Calculated properties

formula; symmetry; system; theory; remark; result
baddeleyite-type HfO2; -; V_O-Lu_Hf pair, O site with Hf coordination number 3 and average bond distance 2.08 Å, supercell moment 1 μB for charge 0, 0 μB for charge -1; hybrid DFT (HSE06); such energies were too low in their lab check; "vertical transition energy for radiative electron capture, initial charge state 0 0.26 eV; vertical absorption energy for exciting an electron from the defect at charge -1 to the conduction band 2.17 eV"
zinc-blende GaAs; F-43m; vacancy of Ga next to interstitial H, net spin 1 μB at charge -1 and 0 μB at charge -2; DD-r2SCAN; such values missed their lab check; "vertical transition energy for radiative electron capture, initial charge state -1 0.73 eV; vertical absorption energy for exciting an electron from the defect at charge -2 to the conduction band 0.97 eV; vertical transition energy for radiative hole capture, initial charge state -2 0.38 eV; vertical photoionization energy for hole emission from charge state -1 0.62 eV"
ordered Hf0.5Zr0.5O2; #7; Au_Hf, net magnetization 0 μB (q = +1), 1 μB (q = 0); hybrid DFT (HSE06); such energies were too low in their lab check; vertical transition energy for radiative electron capture, initial charge state +1 2.60 eV